Computed values

1. ordered Mg₀.₅Cd₀.₅Se₀.₂₅S₀.₇₅ (space group Cm, no. 8): GGA-PBEsol mean distance from S to its 4 nearest neighbours 2.498 Å, mean distance from Se to its 4 nearest neighbours 2.567 Å
2. Mg₂CdZnTeSO₂ (space group Pm, no. 6): r²SCAN mean distance from S to its 4 nearest neighbours 2.517 Å, mean distance from Te to its 4 nearest neighbours 2.673 Å
3. ordered Cd₀.₈Zn₀.₂S (space group Cm, no. 8): GGA-PBEsol mean distance from S to its 4 nearest neighbours 2.480 Å
4. La₂SO₆ (space group C2/c, no. 15): GGA-PBEsol mean distance from S to its 4 nearest neighbours 1.490 Å
5. GeSc₂Se₃S (space group Imm2, no. 44): GGA-PBE mean distance from S to its 4 nearest neighbours 2.681 Å
6. ordered BeZn₂Te₀.₅SSe₁.₅ (space group Cm, no. 8): GGA-PBEsol mean distance from S to its 4 nearest neighbours 2.256 Å, mean distance from Te to its 4 nearest neighbours 2.507 Å
7. GeSc₂Se₂S₂ (space group Imm2, no. 44): GGA-PBE mean distance from S to its 4 nearest neighbours 2.643 Å
8. Zn₁₂SeSTe₁₀ (space group P1, no. 1): r²SCAN mean distance from S to its 4 nearest neighbours 2.387 Å
9. Zn₆Se₃Te₂S (space group P1, no. 1): GGA-PBEsol mean distance from S to its 4 nearest neighbours 2.400 Å
10. ordered LiGaSe₀.₅S₁.₅ (space group Cm, no. 8): GGA-PBEsol mean distance from S to its 4 nearest neighbours 2.386 Å, mean distance from Se to its 4 nearest neighbours 2.362 Å
11. Hf4Te3SO20 (space group Pm): GGA-PBE mean distance from S to its 4 nearest neighbours 1.486 Å, mean distance from Te to its 4 nearest neighbours 1.828 Å
12. ordered Hg₀.₅Zn₀.₅Se₀.₁₂₅S₀.₃₇₅Te₀.₅ (space group Pm, no. 6): GGA-PBE mean distance from S to its 4 nearest neighbours 2.512 Å, mean distance from Se to its 4 nearest neighbours 2.626 Å
13. Cd₂ZnS₃ (space group C2, no. 5): GGA-PBEsol mean distance from S to its 4 nearest neighbours 2.456 Å
14. ordered Hg₀.₄Zn₀.₆Te₀.₂S₀.₄Se₀.₄ (space group Pm, no. 6): GGA-PBE mean distance from S to its 4 nearest neighbours 2.484 Å, mean distance from Te to its 4 nearest neighbours 2.718 Å
15. ordered Cd₀.₄Hg₀.₂Zn₀.₄Se₀.₂S₀.₈ (space group Cm, no. 8): GGA-PBE mean distance from S to its 4 nearest neighbours 2.511 Å, mean distance from Se to its 4 nearest neighbours 2.537 Å
16. Sc₄O₃Se₂S (space group C2, no. 5): GGA-PBE mean distance from S to its 4 nearest neighbours 2.568 Å, mean distance from Se to its 4 nearest neighbours 2.669 Å